{"compound": "adsorbed CH2CH2OH on Ru(0001) bearing 1.3 preadsorbed 2,4-dimethylpentadienyl (dmpd) groups per nm²", "system": "1.59 nm² cell, dmpd: 2,4-dimethylpentadienyl", "method": "r2SCAN+rVV10//rev-vdW-DF2", "remark": "the same calculation in rev-vdW-DF2 missed its lab check on clean surfaces", "formation energy w.r.t. CH4(g) + H2O(g) + H2(g) [eV]": 1.41}